Computed values

* RuO2 (C2/m): r2SCAN C46 1.1 GPa
* Ba3SiO (Pnma): r2SCAN+rVV10 average volume per atom 30.4 Å3/atom
* InCuAg2 (I-4m2): r2SCAN principal component of the electric field gradient at the copper site 1.20 ×10²¹ V/m², ηQ(Cu) 0.00, magnitude of CQ(Cu) 6.40 MHz, highest pure quadrupole resonance frequency of copper 3.20 MHz
* Ga2YBa3O8 (C2/m): r2SCAN spin splitting between the valence band edges 0.01 eV, energy separation between the spin-up and spin-down conduction band minima 2.91 eV
* Cu3Si (Pm-3m): r2SCAN average Bader volume per Cu atom 11.1 Å3, average Bader volume per Si atom 13.3 Å3
* InScCa (P6_3/mmc): r2SCAN Sc 3d PDOS per atom integrated over occupied states 1.8, occupied Sc 3d band centre relative to EF -1.18 eV, In 5s PDOS per atom integrated over occupied states 1.4, occupied In 5s band centre relative to EF -5.61 eV, In 5p PDOS per atom integrated over occupied states 3.3, occupied In 5p band centre relative to EF -1.52 eV
* ZnNi4La2Si3 (P-4m2): r2SCAN (remark: metallic, and in good metals electrons carry most of the heat) bulk/shear modulus ratio 2.76, longitudinal speed of sound 5.24 km/s, transverse elastic wave velocity vt 2.59 km/s, Debye sound velocity vD 2.90 km/s, ΘD 341 K, glass limit of κ_lat 0.90 W/(m K)
* TiIn2MnO6 (R3): HSE06 magnitude of the largest Mn magnetic moment within atomic spheres 4.15 Bohr magnetons